{"formula": "Ti₂N₂BrCl", "sg": "Pc, no. 7", "xc": "G0W0@r2SCAN, before the exciton", "calculated G₀W₀ quasiparticle gap (excitonic effects neglected) [eV]": 3.76}